Simulation summary

| Crystal | Case | Method | Remark | Result |
|---|---|---|---|---|
| a-InGaZnO (In:Ga:Zn = 1:1:2) | Zn atom (bonded to 6 O; 3.91 Å from the defect) at an O vacancy holding one H (charge -1; as H on metal; the missing O was bonded to 1 In and 2 Zn; nearest metals Zn at 1.6 Å, Zn at 1.9 Å, In at 2.0 Å, Zn at 3.0 Å and Zn at 3.1 Å) | DFT (r2SCAN) | such values missed their lab check; a learned potential made the glass; it may ionize in a larger cell; metals trap two of the electrons, and in HSE06 such forms are almost never as stable as charge +1 | nuclear quadrupole coupling constant C_Q of ⁶⁷Zn -16.5 MHz; asymmetry parameter η of the electric field gradient tensor 0.37 |
| biaxially strained Cl-covered Si(001)-(2×1), ε = −1.5% | reaction SiCl2(g) + Cl* → SiCl3* (insertion in a surface bond) at a surface Si atom, 2.29 nm² simulation cell | rev-vdW-DF2//r²SCAN+rVV10 | not checked against measurements | forward reaction barrier from the adsorbed state 0.41 eV; apparent barrier referenced to separated reactants 0.15 eV; activation energy of the reverse reaction 1.35 eV; overall kinetic barrier (largest cumulative energy climb between any state and a later one) 0.41 eV |